HSE06+SOC predicts that conduction electrons in trigonal Sb₂Sn₂Te₅ (P3̄m1) has a Seebeck coefficient at 300 K (doping 1e+18 per cm³) of -287 μV/K, a Seebeck coefficient at 300 K (doping 1e+19 per cm³) of -169 μV/K and a Seebeck coefficient at 300 K (doping 1e+20 per cm³) of -57 μV/K.